First-principles data

monoclinic BaSr3Zr4O12 [Pm]; r2SCAN; κ_lat along the a axis at 300 K from the phonon Boltzmann equation in r2SCAN: 2.81 W/m-K; r2SCAN lattice thermal conductivity κL in the b direction at 300 K from the phonon Boltzmann equation: 2.51 W/m-K; lattice thermal conductivity along the c axis at 300 K (BTE, r2SCAN): 2.72 W/m-K; Λ at κ_cum/κL = 0.5 (r2SCAN phonon BTE, 300 K): 11.6 nm; isotopically pure average lattice thermal conductivity at 300 K (r2SCAN, BTE): 2.69 W/m-K; proportion of heat-carrying phonon scattering due to four-phonon interactions in an r2SCAN BTE calculation at 300 K: 12.6 %
orthorhombic La2CoO4 (111) [Cmce]; r2SCAN; surface energy: 1.0 J m-2
double perovskite Ca2InTaO6; r2SCAN; max. principal κL (300 K, BTE, r2SCAN): 5.33 W/m-K
SrSmFeO4 [I4mm], (103) surface; r2SCAN; surface energy: 1.2 J m-2
monoclinic FeSiB [C2/m]; r²SCAN, from the optical spectrum; plasma frequency of the Drude term: 1.69 eV
orthorhombic In4AsP3 [Amm2]; strained cells' stresses (r²SCAN); AMSET input longitudinal modulus: 109 GPa
NiZn4 [I4/m]; r2SCAN; density ρ: 8.26 g/cm3; decomposition energy (negative if stable): 47 meV per atom; cohesive energy of the solid: 2.23 eV per atom; density of states at the Fermi energy: 0.23 per eV per atom
rhombohedral ZnAlSbTe [R3m]; r2SCAN; κ_lat along the a axis at 300 K from the phonon Boltzmann equation in r2SCAN: 16.05 W/m-K; r2SCAN lattice thermal conductivity κL in the b direction at 300 K from the phonon Boltzmann equation: 16.05 W/m-K; lattice thermal conductivity along the c axis at 300 K (BTE, r2SCAN): 14.43 W/m-K; Λ at κ_cum/κL = 0.5 (r2SCAN phonon BTE, 300 K): 91.8 nm; isotopically pure average lattice thermal conductivity at 300 K (r2SCAN, BTE): 16.13 W/m-K; proportion of the scattering of heat-conducting phonons due to four-phonon processes at 300 K with the r²SCAN meta-GGA: 15 %
hexagonal ScMgSbTe [P63mc], gap: own, wavelength: 365, period: 100, width: 30, height: 150; r²SCAN+rVV10, with independent particles; n_film(365 nm): 3.08; extinction coefficient k of the film at 365 nm: 2.76
cubic Ca8N5 (211) [F-43m]; r2SCAN; surface energy: 0.8 J m-2
orthorhombic CrSCl [Pmmn]; r²SCAN+rVV10; bulk modulus B0: 37 GPa
CaRh2O4 [Pnma]; r2SCAN; density ρ: 6.79 g/cm3; decomposition energy (negative if stable): -45 meV per atom; cohesive energy of the solid: 5.14 eV per atom